Computed values

crystal  system  method  remark  result
(101)-oriented alpha-cristobalite SiO2 with 4.9 Q3 Si-OH surface sites per nm²  band of the antisymmetric C-H stretch of CH3 bonded to N (the higher in wavenumber of 2 such; 3 modes per cell) at the reacting site after the step O-H* + HfCp(NMe2)3 → O-Hf(C5H5)(NMe2)2* + HNMe2, 1.6 nm² cell  r2SCAN+rVV10  not checked against measurements; the product may have lower forms  surface-normal component of the infrared intensity per cell 5.0 km/mol
reaction AlCpI2* → AlI2* + (Cp)* on Al-terminated Al3Ta(110)  -  rev-vdW-DF2  this method puts whole depositions too far uphill  reaction energy with each species adsorbed separately 0.28 eV
clean W(100) surface  one impact of a neutral 15 eV He atom, incident along the normal, on a line that passes 0.42 Å from W at the top and 1.76 Å from W 1.5 Å below the top, slab at 0 K  r2SCAN molecular dynamics  not checked against measurements; one trajectory, not a mean  final kinetic energy of the scattered He atom 14.07 eV; energy ratio E1/E0 of the scattered He projectile 93.8 %; outgoing angle of the reflected helium atom with respect to the surface normal 45 degrees; deflection angle of the reflected He from its incoming direction 135 degrees
amorphous In-Ga-Zn oxide (In:Ga:Zn = 1:2:1)  In atom (bonded to 5 O; to 6 O without the defect; 2.40 Å from the defect) at an O vacancy holding one H (charge -1; as H on metal; the missing O was bonded to 3 In and 1 Ga; nearest metals Ga at 2.3 Å, In at 2.3 Å, In at 2.4 Å, In at 2.5 Å and Zn at 3.1 Å)  HSE06 on r2SCAN geometries  such values missed their lab check, which had only other elements; a learned potential made the glass; it may ionize in a larger cell; metals trap two of the electrons, and in HSE06 such forms are almost never as stable as charge +1; includes a lasting rearrangement of the glass  ¹¹⁵In nuclear quadrupole coupling constant (C_Q) 311 MHz